Calculated properties

Pt(MeCp)Me3 adsorbed on bare NiSi(010), in the setting Pnma, whose b is the shortest axis, not dissociated, surface concentration 0.89E14 cm-2; r²SCAN+rVV10 (remark: partly dissociated, with a bond stretched by over 18%; the thin slab distorts; the surface is metastable, as it has a lower form; at best metastable, as a reacted form is lower in r2SCAN+rVV10); shortest Pt(adsorbate)-Si(surface) bond length: 2.47 Å; shortest C(adsorbate)-Si(surface) bond length: 1.97 Å; maximum adsorption-induced Pt–C bond length change: 1.939 Å; largest change in C-C bond length on adsorption: 0.076 Å; maximum adsorption-induced C–H bond length change: 0.029 Å
Pt(CH<sub>2</sub>CHCH<sub>2</sub>) on the Si-terminated PtSi(011) surface (axes b < a < c); rev-vdW-DF2; shortest adsorbate-to-substrate Pt–Si bond distance: 2.31 Å; shortest Pt_ads–Pt_surf distance: 2.77 Å; shortest adsorbate-to-substrate C–Si bond distance: 1.94 Å; r<sub>max</sub>(Pt–C), adsorbate-internal bonds: 2.44 Å; r<sub>max</sub>(C–H), adsorbate-internal bonds: 1.10 Å; maximum C-C bond length within the adsorbate: 1.50 Å